First-principles data

Task: estimate the r2SCAN ΔSCF result for Ta on W's site next to interstitial H in 2H-WSe2 in P63/mmc (2H polytype, at the measured lattice, charge 0, atom: W with 1 H at 1.89 Å and 6 Se at 2.52 to 2.56 Å, 1.9 Å from the defect) (remark: such values missed their lab check, which had only other elements).
Answer: core-level W 4f binding-energy shift (relative to the perfect crystal) 0.32 eV, initial-state part of the W 4f shift (relative to the perfect crystal) 0.30 eV and final-state (screening) part of the W 4f shift (relative to the perfect crystal) 0.02 eV

Q: What does LAK ΔSCF on r2SCAN geometries give for a W atom (bonded to 2 O at 2.08 to 2.09 Å and 7 W at 2.66 to 3.47 Å; 2.8 Å from the defect's centre; in the electrode's outer plane that the polarization points towards) at F on O's site (2.4 Å into the orthorhombic Hf0.5Zr0.5O2 from the electrode's outer plane that the polarization points towards) in a stack of orthorhombic-phase Hf0.5Zr0.5O2 layer contacted on both sides by W(001), with oxygen added at 6.0 atoms nm⁻² (remark: atoms' shifts narrowly missed their lab check; one small model of the interface; the stack has a lower, rebuilt form)?
A: The core-level W 4f binding-energy shift (relative to the same atom without the defect) is -0.12 eV.

Task: estimate the PBEsol ΔSCF on HSE06+D3(BJ) geometries result for a W atom (bonded to 5 Se at 2.49 to 2.53 Å and 2 W at 3.08 Å; 2.5 Å from the defect's centre; 3.2 Å into the monolayer WSe2 from the other interface) at a Se vacancy (charge 0; 1.6 Å into the monolayer WSe2 from the interface) in a stack of amorphous HfO2 on single-layer WSe2 (remark: atoms' shifts narrowly missed their lab check; one small model of the interface).
Answer: core-level W 4f binding-energy shift (relative to the same atom without the defect) 0.01 eV, initial-state part of the W 4f shift (relative to the same atom without the defect) 0.05 eV and final-state (screening) part of the W 4f shift (relative to the same atom without the defect) -0.04 eV